A C atom (in C4H8O; bonded to H, O and C, and to O of the surface) of reacted butanal (inserted into a surface Si-O bond) on dried amorphous SiO2, with strained, exposed Si and 1.4 free OH per nm² (coverage 0.69 per nm²) was studied in PBEsol ΔSCF on r2SCAN+rVV10 geometries (remark: its lab check passed, but had no case like this; one small patch, and a learned potential made the glass; the surface is metastable, as it has a lower form; other products may be lower), where its BE(C 1s) relative to E_vac of the surface prior to adsorption (single-line experimental calibration) equals 293.83 eV.